Calculated properties

Compound & Space group & System & Method & Calculated Eg [eV] \\
\hline
BaSrHgAs2 & Cmc21 & - & HSE06 hybrid DFT & 0.69 \\
B4N2PAs & P3m1 & at 12 GPa & TM & 0.00 \\